Simulation summary

[DFT-r2SCAN] Sr2VO4F [P21/c]: volume per atom = 15.8 Å3/atom
[DFT-HSE06] Ag6O(SeO4)2 [Fm-3m], without spin polarization: volume per atom = 15.3 Å3/atom